crystal	space group	case	method	remark	result
HfZr3VN5	I4mm	neutral v(N) (next to 4 V and 2 Zr), 50-atom simulation cell	HISS	not the ground state	net spin magnetisation per cell 11.84 μB; highest spin magnetic moment among all atomic sites 2.227 μB
Cs2Mn3Te4	Ibam	neutral V(Mn) (site 2 of 2), 36-atom simulation cell	PBEsol	not the ground state; doubtful: it relaxed to a cell whose proportions differ from the given one's by over 8%	net spin magnetisation per cell 53 μB; highest spin magnetic moment among all atomic sites 4.323 μB
beta-PtO2	Pnnm	Al substituting for Pt, 1 in 8	r2SCAN	doubtful	net spin magnetisation per cell 0.218 μB; highest spin magnetic moment among all atomic sites 0.018 μB
Mg3Cd4S6Se	Cm	As(S) (site 2 of 6), 1/12 substitution	r2SCAN	-	net spin magnetisation per cell 1 μB; highest spin magnetic moment among all atomic sites 0.438 μB
Bi2Sb2S3Te3	-	Pb substituting for Bi in a sheet, 1 in 4	r2SCAN+rVV10	doubtful	net spin magnetisation per cell 1 μB; highest spin magnetic moment among all atomic sites 0.137 μB
InAl5Sb6	P3m1	Ge(In), 1/4 substitution	PBEsol	doubtful: the moment doesn't fit the electron count, so bands are partly filled on this k-mesh	net spin magnetisation per cell 0.555 μB; highest spin magnetic moment among all atomic sites 0.070 μB
InGa3Te2Se2	R3m	neutral V(In), 32-atom simulation cell	LDA	doubtful: the moment doesn't fit the electron count, so bands are partly filled on this k-mesh	net spin magnetisation per cell 0.555 μB; highest spin magnetic moment among all atomic sites 0.082 μB
BaRuO3	P63mc	Fe(Ru), doped with 16.7% iron	HSE06	-	net spin magnetisation per cell 0.000 μB
LuVO4	C2/c	Rh(Lu), 1/4 substitution	r2SCAN	-	net spin magnetisation per cell 4 μB; highest spin magnetic moment among all atomic sites 2.663 μB
NaSc2BiO6	R3	Ca(Na), 1/4 substitution	r2SCAN+rVV10	doubtful: the moment doesn't fit the electron count, so bands are partly filled on this k-mesh	net spin magnetisation per cell 0.847 μB; highest spin magnetic moment among all atomic sites 0.050 μB
alpha′-Ga2S3	Cc	Li(Ga) (site 1 of 2), 1/24 substitution	r2SCAN+rVV10	doubtful: the moment doesn't fit the electron count, so bands are partly filled on this k-mesh	net spin magnetisation per cell 1.021 μB; highest spin magnetic moment among all atomic sites 0.440 μB
Ca2OsInO6	P21/c	neutral F interstitial, 40-atom cell	r2SCAN+D3(BJ)-ATM	not the ground state	net spin magnetisation per cell 11 μB; highest spin magnetic moment among all atomic sites 1.556 μB